Calculated properties

Calculations on InPd10Zn in C2/m with r²SCAN yield a mean distance between the indium site and the 12 closest atoms of 2.799 Å. Calculations on ordered In0.25Al0.75 in C2/m with r²SCAN yield a mean distance between the indium site and the 12 closest atoms of 2.993 Å.